Calculations on the dissociation of adsorbed RuO4 into adsorbed RuO3 and O on Si-precovered Ru(0001) (11.8 Si atoms per nm²) (simulation cell of 1.02 nm² in the surface plane) with optB88-vdW//rev-vdW-DF2 (remark: the same calculation in rev-vdW-DF2 missed its lab check on clean surfaces' barriers; the layer has a lower arrangement that the search missed; the barrier may be too high, as the path starts above the reactants' lowest state; the saddle has no imaginary mode on a rigid slab; the surface itself rearranges; the layer rearranges into a lower form than its reference) yield an energy of the transition state relative to the gas-phase reactant of -8.31 eV.

Calculations on the reaction Hf(acac)3* + F* → Hf vacancy + HfF(acac)3(g) at a top Hf atom (originally bonded to 6 F) on HfF4 (amorphous) (lateral cell area of 1.39 nm²) with ωB97M-V//r2SCAN+rVV10 (remark: not checked against measurements; a state may be metastable; crowded by its periodic images; includes a rearrangement of the surface; one site of one small amorphous model) yield a desorption energy of the etch product of 3.75 eV.

Calculations on Cl on the Si site at the (101) twin boundary in MnP-type NiSi (number of solute atoms per unit GB area = 1.98 nm⁻²) with LAK + Landauer transport (remark: the same calculation in r2SCAN missed its lab check on pure metals' clean boundaries; a lower structure may exist; the solute changed the boundary's structure; may not be converged) yield a specific resistance added to the clean boundary's of 0.82 fΩ m², a specific resistance of 2.57 fΩ m², a mean electron reflection probability of 61.4 % and a Landauer conductance per area of 0.2388 ×10¹⁵ S/m².

With LDA on r2SCAN+rVV10 geometries, we obtain for a free-standing (101) film of 5 cation layers cut from monoclinic (P21/c) ZrO2 (bare) (remark: not checked against measurements) a surface energy (mean of both faces) of 1.86 J/m², an energy relative to the bulk monoclinic (P21/c) phase of 962.9 meV per cation and a magnitude of the difference between its faces' vacuum levels of 0.00 eV.

With rev-vdW-DF2, we obtain for the reaction Co(iPr-amd)* + H* → Co* + HiPr-amd* on Co(0001) (HiPr-amd: N,N'-diisopropylacetamidine, iPr-amd: N,N'-diisopropylacetamidinate) (remark: this method missed its lab check; the saddle is only one stage's, and another may be higher; DFT didn't follow the whole path) an activation barrier from the separately adsorbed reactants of 1.57 eV.

With HISS, we obtain for O interstitial in amorphous In-Ga-Zn-O (In:Ga:Zn = 1:2:1) (Fermi energy at E_C, chemical potential set by ½O2) (remark: a learned potential made the glass; not checked against measurements, and a related check on crystals missed) a standard deviation over sites of the formation energy (charge 0) of 0.23 eV and a standard deviation over sites of the formation energy (charge -2) of 0.39 eV.

With HSE06 on r2SCAN geometries, we obtain for a Zn atom (bonded to 5 O at 1.92 to 2.38 Å) in amorphous gallium zinc oxide with an atomic Ga:Zn ratio of 1:1 (pristine, quenched model 2) (remark: such values missed their lab check; a learned potential made the glass) a quadrupole coupling C_Q of ⁶⁷Zn of -25.9 MHz.

Calculations on the gas-phase dissociation Mo(vinyl)F5⁺ (rearranged) → MoF5 + C2H3⁺ with ωB97M-V//ωB97X-D3(BJ) (remark: not checked against measurements; far from the other functionals) yield a dissociation energy at 0 K of 1.57 eV.

With r2SCAN+rVV10, we obtain for PH3(ads) on β-Si3N4(0001), surface termination 6.0 OH/nm² + 6.0 NH/nm² (undissociated, 0.67 molecules/nm²) (remark: the surface is metastable, as it has a lower form) a deformation energy of the surface of 0.02 eV, a deformation energy of the adsorbate of 0.01 eV, an interaction energy of the deformed adsorbate and surface of -0.36 eV, a nonlocal dispersion term of the adsorption energy of -0.16 eV, a zero-point energy change on adsorption of 0.05 eV and a highest harmonic wavenumber of the adsorbate of 2418 cm-1.

With r2SCAN+rVV10 on rescaled rev-vdW-DF2 geometries, we obtain for Sb in place of one Al atom 4.7 Å below the Al-terminated θ-CuAl2(001) surface (remark: the same calculation in rev-vdW-DF2 missed its lab check on pure metals) a substitution energy (Sb taken from gaseous SbH3 minus 3/2 H2, Al returned to solid Al) of -0.25 eV.

Calculations on the N_O defect in a-In-Ga-Zn-O with a cation ratio of In:Ga:Zn = 3:1:1 (for E_F at the conduction band minimum and ½N2 and ½O2 reservoirs, at the oxygen site formerly bound to indium at 2.09, 2.12 and 2.15 Å) with DD-PBE0 (remark: a learned potential made the glass; not checked against measurements, and a related check on crystals missed; one site in one model) yield a formation energy (charge +1) of 5.66 eV and a formation energy (charge -1) of 4.19 eV.

With rev-vdW-DF2, we obtain for the W(100) slab with a single In-for-W substitution at 4.6 Å depth a height of In above the clean surface's top atoms of -4.63 Å, a displacement of In from the lattice site of 0.02 Å, a distance from In to the nearest W of 2.80 Å, a Bader charge of In of 0.06 e and a largest displacement of a host atom of 0.08 Å.

Calculations on an adlayer of atomic C on Si-terminated NbSi2(10-12) (1.53 nm² cell) with optB88-vdW//rev-vdW-DF2 (remark: not checked against measurements) yield a mean formation energy per adsorbate (0.7 per nm², against CH4(g) and H2(g)) of 1.73 eV.

Calculations on the initial uptake of bis(2,4-dimethylpentadienyl)ruthenium with no inhibitor on clean Ru(0001) vs. amorphous HfO2 with 6.7 OH/nm² (p_precursor = 10 Pa) with transition-state theory on optB88-vdW//r2SCAN+rVV10 (no better than guessing on published processes) (remark: r2SCAN+rVV10 missed its lab check on sticking probabilities; first steps on ideal surfaces, not a film's selectivity; one patch of a glass that a learned potential made; this approach missed its lab check on selectivity; uptake on HfO2 is rough; uptake on Ru(0001) may be too high) yield a log10 of the uptake rate on Ru(0001) over that on HfO2 (350 °C) of 4.3.

With DFT-r2SCAN, we obtain for an O vacancy (charge +1) in a-InGaZnO4 (cooling rate 3 K/ps) (remark: not checked against measurements; a learned potential made the glass; such forms are almost never the stable ones; some sites may ionize in a larger cell) a standard deviation of the whole ESR pattern from In, Ga and H hyperfine splittings (mean over 30 sites) of 178.8 mT, a standard deviation of the whole ESR pattern from In, Ga and H hyperfine splittings (lowest of 30 sites) of 45.0 mT, a standard deviation of the whole ESR pattern from In, Ga and H hyperfine splittings (highest of 30 sites) of 646.5 mT and a scatter (1σ) of the standard deviation of the whole ESR pattern from In, Ga and H hyperfine splittings (over 30 sites) of 159.2 mT.

With r2SCAN-D4 on a saddle from the learned potential OrbMol-v2, we obtain for the gas-phase reaction Si(CH3)2(N(CH3)2)2 + Si(NH2)4 → Si(CH3)2(NH2)(N(CH3)2) + Si(NH2)3(N(CH3)2) (second reactant: a molecular model of an amino group; surface modeled: silicon nitride) (remark: not checked against measurements; DFT didn't confirm this saddle) a transition-state electronic energy relative to the separated reactants (singlet path, step 2 of 2) of 95.1 kJ/mol.